BaAl2As2 [P21/c] by DFT-HSE06 → calculated band gap 1.5 eV
Y2Se2S [Immm] by DFT-HSE06 → calculated band gap 1.9 eV
H2TeCl6 [C2/c] by DFT-HSE06 → calculated band gap 3.8 eV
CeLi2Te4Th [P2/m] by DFT-HSE06 → calculated band gap 0.0 eV